Compound & Space group & System & Theory & Result \\
\hline
Ag4TeO4S & P213 & Au substituting for Ag (6-fold site), 1 in 16 & GGA-PBEsol & substitution energy E$_{sub}$ 0.35 eV \\
Sc$_3$Ga & Pm-3m, no. 221 & (3 1 1) face, t$_{film}$ = 7.8 Å & PET-OMat-S (machine-learned potential) & γ$_{surf}$ 1.19 J/m^2 \\